First-principles data

Task: estimate the LAK on r2SCAN geometries result for an O atom (bonded to 2 Ga and 1 Zn; 3.98 Å from the defect) at an O vacancy holding one H (charge -1; as H on metal; the missing O was bonded to 2 In and 2 Zn; nearest metals Zn at 1.8 Å, Zn at 2.0 Å, In at 2.1 Å, In at 2.6 Å and Zn at 3.8 Å) in InGaZnO4 in the amorphous phase (remark: such values missed their lab check; a learned potential made the glass; it may ionize in a larger cell; metals trap two of the electrons, and in HSE06 such forms are almost never as stable as charge +1).
Answer: quadrupole coupling C_Q of ¹⁷O 5.00 MHz